1. Cp2MoH2_ads → CpMoH2_ads + Cp_ads on Mo(110) precovered with 6.8 nm⁻² of O, A = 1.75 nm²: rev-vdW-DF2 rigid-slab imaginary frequency at the first-order saddle point, given as a positive number 103 cm⁻¹, zero-point energy correction to the forward activation energy 0.00 eV